DFT results

Q: What does PBEsol on rescaled r²SCAN geometries give for a substrate-free layer, 0.73 nm thick, parallel to the (001) plane of hafnium disilicide [No. 63] (4 atomic layers, 300 K, current along [100]) (remark: not checked against measurements)?
A: The ballistic-limit G/W (chemical potential shift Δμ = -0.2 eV) is 4.75 G₀/nm, the ballistic-limit G/W (chemical potential shift Δμ = -0.1 eV) is 3.99 G₀/nm, the ballistic-limit G/W (chemical potential shift Δμ = +0.1 eV) is 3.76 G₀/nm and the ballistic-limit G/W (chemical potential shift Δμ = +0.2 eV) is 3.83 G₀/nm.

Q: What does r2SCAN give for a substrate-free layer, 1.12 nm thick, parallel to the (100) plane of tantalum monocarbide [No. 225] (5 atomic layers, 300 K, current along [001]) (remark: not checked against measurements)?
A: The G_ball/W is 13.8 G₀/nm, the Sharvin conductance per unit cross section G_Sh/A is 0.959 ×10¹⁵ S/m², the Sharvin conductance per unit area relative to the bulk value is 1.02 and the CRTA conductivity divided by the bulk value at identical τ is 0.841.

Task: estimate the r2SCAN result for a substrate-free layer, 1.9 nm thick, parallel to the (0001) plane of vanadium disilicide [No. 180] (9 atomic layers, 300 K, current along [11-20]) (remark: not checked against measurements; magnetic here, unlike the bulk, perhaps spuriously).
Answer: ballistic-limit G/W (chemical potential shift Δμ = -0.2 eV) 6.86 G₀/nm, ballistic-limit G/W (chemical potential shift Δμ = -0.1 eV) 7.02 G₀/nm, ballistic-limit G/W (chemical potential shift Δμ = +0.1 eV) 6.33 G₀/nm and ballistic-limit G/W (chemical potential shift Δμ = +0.2 eV) 7.94 G₀/nm

Q: What does PBEsol on rescaled r²SCAN geometries give for a substrate-free layer, 1.19 nm thick, parallel to the (101) plane of molybdenum disilicide [No. 139] (12 atomic layers, both faces Si-terminated and cut 0.99 Å above the next Mo layer, with 7.4 H atoms/nm² adsorbed in an ordered layer on the top face, 300 K, current along [010]) (remark: not checked against measurements)?
A: The G_ball/W is 5.24 G₀/nm, the Sharvin conductance per unit cross section G_Sh/A is 0.343 ×10¹⁵ S/m², the Sharvin conductance per unit area relative to the bulk value is 2.92, the CRTA conductivity divided by the bulk value at identical τ is 1.86 and the ballistic conductance ratio G/G_clean (same crystallographic direction) is 0.692.

Task: estimate the PBEsol + non-self-consistent spin-orbit coupling on rescaled r²SCAN geometries result for a substrate-free layer, 0.69 nm thick, parallel to the (100) plane of niobium arsenide [No. 109] (4 atomic layers, with 2.4 N atoms/nm² adsorbed in an ordered layer on the top face, 300 K, current along [001]) (remark: not checked against measurements; functionals differ widely on its moments; run without spin, though it may be magnetic).
Answer: ballistic-limit G/W (chemical potential shift Δμ = -0.2 eV) 1.13 G₀/nm, ballistic-limit G/W (chemical potential shift Δμ = -0.1 eV) 0.877 G₀/nm, ballistic-limit G/W (chemical potential shift Δμ = +0.1 eV) 0.880 G₀/nm and ballistic-limit G/W (chemical potential shift Δμ = +0.2 eV) 1.39 G₀/nm

Task: estimate the RPBE on rescaled r²SCAN geometries result for a free-standing 1.14 nm thick (110) film of TiSi2 [Cmcm] (20 atomic layers, both faces Si-terminated and cut 0.40 Å above the next Si layer, 300 K, current along [001]) (remark: not checked against measurements).
Answer: ballistic-limit G/W (chemical potential shift Δμ = -0.2 eV) 5.24 G₀/nm, ballistic-limit G/W (chemical potential shift Δμ = -0.1 eV) 4.44 G₀/nm, ballistic-limit G/W (chemical potential shift Δμ = +0.1 eV) 3.68 G₀/nm and ballistic-limit G/W (chemical potential shift Δμ = +0.2 eV) 3.78 G₀/nm

Task: estimate the r2SCAN result for a free-standing 0.82 nm thick (11-20) film of Cu2Al3 [P-3m1] (4 atomic layers, 300 K, current along [0001]) (remark: not checked against measurements).
Answer: ballistic-limit G/W (chemical potential shift Δμ = -0.2 eV) 5.71 G₀/nm, ballistic-limit G/W (chemical potential shift Δμ = -0.1 eV) 4.91 G₀/nm, ballistic-limit G/W (chemical potential shift Δμ = +0.1 eV) 6.07 G₀/nm and ballistic-limit G/W (chemical potential shift Δμ = +0.2 eV) 6.00 G₀/nm

Task: estimate the RPBE on rescaled r²SCAN geometries result for a substrate-free layer, 5.1 nm thick, parallel to the (0001) plane of titanium [No. 194] (22 atomic layers, 300 K, current along [1-100]) (remark: not checked against measurements; functionals differ widely on its moments).
Answer: G_ball/W 39.4 G₀/nm, Sharvin conductance per unit cross section G_Sh/A 0.593 ×10¹⁵ S/m², Sharvin conductance per unit area relative to the bulk value 0.986, CRTA conductivity divided by the bulk value at identical τ 0.887 and proportion of the ballistic conductance G_bal in the spin channel with the higher transmission 50 %

Task: estimate the r²SCAN on rescaled PBEsol geometries result for a substrate-free layer, 0.68 nm thick, parallel to the (111) plane of platinum [No. 225] (3 atomic layers, with 7.5 N atoms/nm² adsorbed in an ordered layer on the top face, 300 K, current along [1-21]) (remark: not checked against measurements).
Answer: G_ball/W 8.98 G₀/nm, Sharvin conductance per unit cross section G_Sh/A 1.02 ×10¹⁵ S/m², Sharvin conductance per unit area relative to the bulk value 0.495, CRTA conductivity divided by the bulk value at identical τ 0.338 and ballistic conductance ratio G/G_clean (same crystallographic direction) 0.596

Q: What does PBEsol on rescaled r²SCAN geometries give for a substrate-free layer, 0.33 nm thick, parallel to the (101) plane of diplatinum silicide [No. 139] (3 atomic layers, both faces Pt-terminated and cut 0.82 Å above the next Si layer, 300 K, current along [1-1-1]) (remark: not checked against measurements)?
A: The ballistic-limit G/W (chemical potential shift Δμ = -0.2 eV) is 4.48 G₀/nm, the ballistic-limit G/W (chemical potential shift Δμ = -0.1 eV) is 4.25 G₀/nm, the ballistic-limit G/W (chemical potential shift Δμ = +0.1 eV) is 2.99 G₀/nm and the ballistic-limit G/W (chemical potential shift Δμ = +0.2 eV) is 2.38 G₀/nm.

Q: What does r2SCAN give for a substrate-free layer, 1.1 nm thick, parallel to the (110) plane of Os2Al3 [No. 139] (5 atomic layers, 300 K, current along [1-10]) (remark: not checked against measurements)?
A: The ballistic-limit G/W (chemical potential shift Δμ = -0.2 eV) is 7.87 G₀/nm, the ballistic-limit G/W (chemical potential shift Δμ = -0.1 eV) is 8.86 G₀/nm, the ballistic-limit G/W (chemical potential shift Δμ = +0.1 eV) is 6.86 G₀/nm and the ballistic-limit G/W (chemical potential shift Δμ = +0.2 eV) is 5.96 G₀/nm.

Task: estimate the PBEsol on rescaled r²SCAN geometries result for a free-standing 0.43 nm thick (111) film of IrAl [Pm-3m] (5 atomic layers, both faces Al-terminated, 300 K, current along [10-1]) (remark: not checked against measurements).
Answer: G_ball/W 3.64 G₀/nm, Sharvin conductance per unit cross section G_Sh/A 0.653 ×10¹⁵ S/m², Sharvin conductance per unit area relative to the bulk value 2.04 and CRTA conductivity divided by the bulk value at identical τ 0.976

Task: estimate the PBEsol on rescaled r²SCAN geometries result for a free-standing 1.27 nm thick (110) film of Al3Zr [I4/mmm] (D023 structure, 9 atomic layers, both faces Al-terminated, 300 K, current along [1-1-1]) (remark: not checked against measurements).
Answer: G_ball/W 4.91 G₀/nm, Sharvin conductance per unit cross section G_Sh/A 0.300 ×10¹⁵ S/m², Sharvin conductance per unit area relative to the bulk value 0.951 and CRTA conductivity divided by the bulk value at identical τ 0.838